DFT results

Crystal & System & Method & Remark & Result \\
\hline
O interstitial near the o-Hf0.5Zr0.5O2(100)/a-SiO2 interface & 1.0 Å inside a-SiO2 from interface 2, coordinated by 1 O (q = +2) or by 1 Hf and 1 Si (q = -2) & DFT-HSE06 & one site in one model; includes a wider rearrangement of the stack; the defect moves or rebonds away from this site; its depth differs with its charge; this method missed its lab check & ε(+2/-2) − E_VBM (orthorhombic Hf0.5Zr0.5O2) 2.37 eV; (+2/-2) defect level below EC of o-Hf0.5Zr0.5O2 3.20 eV; trap energy ET − EV for the +2/-2 transition, with respect to the a-SiO2 valence band 2.84 eV; CTL (+2/-2) depth below the a-SiO2 CBM 4.63 eV \\
O vacancy with 2 N in place of 2 O beside it near the interface of orthorhombic Hf0.5Zr0.5O2(100) on amorphous Al2O3 & at a depth of 0.7 Å in amorphous Al2O3 from interface 1 & TASK & one site in one model; one charge is only metastable; the same calculation in HSE06 missed its lab check & ε(-1/-2) − E_VBM (orthorhombic Hf0.5Zr0.5O2) 5.31 eV \\